First-principles data

zinc aluminate (110) with an yttrium diboride (11-20) overlayer
functional: r²SCAN+rVV10 with HSE06 band edges
remark: this method failed a lab check: a barrier's change between two metals on one substrate
electron barrier: 1.60 eV
hole barrier: 4.43 eV

film of scandium monogermanide (111) on magnesium(10-10)
functional: r²SCAN+rVV10
work of separation: 1.43 J/m²
shortest distance across: 2.64 Å
contact potential: 0.518 eV

P4/mbm Hf3Ge2(110) on Pnma GeS(001)
functional: r²SCAN+rVV10
shortest distance across: 2.53 Å
interface dipole: -0.187 eV

lanthanum disilicide/InGaP2(110) interface
functional: r²SCAN with HSE06 band edges
remark: this method failed a lab check: a barrier's change between two contacts on one III–V crystal; this method failed a lab check: a barrier's change between two nitrides or other such compounds on Si or Ge
electron barrier: 0.778 eV
hole barrier: 0.956 eV

film of rhombohedral barium titanate (11-20) on germanium(110), coincidence cell 2
functional: r²SCAN+rVV10
work of separation: 1.11 J/m²
shortest distance across: 1.86 Å
interface dipole: -1.18 eV

film of cobalt disilicide (111) on titanium monosilicide (001)
functional: r²SCAN+rVV10
work of separation: 3.73 J/m²
shortest distance across: 2.30 Å
contact potential: 1.23 eV

K5Na3Ta3Nb5O24 (P1, triclinic)
functional: r²SCAN
theoretical band gap: 2.6 eV

calcium bromide (010) on iron monosilicide (100)
functional: r²SCAN+rVV10 with HSE06 band edges
valence offset (film less substrate): -2.80 eV
conduction offset (film less substrate): 1.63 eV